First-principles data

[HSE06] K2Cr(CO3)(PO4) [P21/m]: computed least direct gap = 4.73 eV
[HSE06] MnPS4 [C2/m]: computed band gap = 0.00 eV